{"compound": "monoclinic HfO₂", "space_group": "P2₁/c", "system": "vacancy–F complex (V_{Hf}–F_{O}), q = -3, 3-fold coordinated O site, host O–Hf bond lengths 2.04–2.14 Å", "method": "DFT (r2SCAN)", "remark": "such values missed their lab check, which had only other elements; the frozen core may make Hf's shifts 10 to 20% too large", "initial-state Hf 4f core-level shift ΔE_B with respect to the perfect crystal for the atom at 2.7 Å from the defect centre [eV]": -0.40, "initial-state Hf 4f core-level shift ΔE_B with respect to the perfect crystal for the atom at 3.0 Å from the defect centre [eV]": -0.25, "initial-state Hf 4f core-level shift ΔE_B with respect to the perfect crystal for the atom at 3.2 Å from the defect centre [eV]": -1.04, "initial-state Hf 4f core-level shift ΔE_B with respect to the perfect crystal for the atom at 3.4 Å from the defect centre [eV]": -0.96}